V5Au (Cmmm) by DFT (r2SCAN) => N(E) within ~0.4 eV of EF 0.956 states/eV per atom